DFT results

Q: What does r²SCAN give for Lu6Zr13N20 (R-3m, #166)?
A: The modulus of rigidity is 144 GPa and the tensile modulus is 357 GPa.